[r2SCAN+rVV10] Sr2Sb [P4/nmm]: m* of holes parallel to the (001) plane = 0.85 m0, effective hole mass along the crystallographic c axis = 0.72 m0
[r²SCAN] TaNiP2 [Pnma]: maximum ρλ over the transport axes = 35.2 ×10⁻¹⁶ Ω m²
[r²SCAN] SrNb2Ir2 [I4/mmm]: shear elastic modulus = 56.7 GPa, modulus of elasticity = 150 GPa, transverse contraction ratio = 0.32, calculated density = 10.3 g/cm³, inverse volume compressibility = 139 GPa, AU = 0.18
[r2SCAN+rVV10] KAgCdSe2 [Cmme]: calculated Eg = 1.73 eV
[r²SCAN] Ti4Co3Ni [R-3m]: average Bader volume per Ti atom = 10.0 Å3, average Bader volume per Co atom = 16.9 Å3, average Bader volume per Ni atom = 16.5 Å3
[r²SCAN] BaZrV2O8 [C2/m]: m*h,b = 1.4 m0, m*h (6° off [10−1]) = 3.5 m0, m*h (14° off [101]) = 11 m0
[r²SCAN] Ca3AuAl3 [C2/m]: 3d-projected local density of states at the Fermi level per eV per calcium atom = 0.49, 5d-projected local density of states at the Fermi level per eV per gold atom = 0.088, 3p-projected local density of states at the Fermi level per eV per aluminum atom = 0.79
[r²SCAN] TiV5Au2 [P-4m2]: volume per atom = 14.9 Å³/atom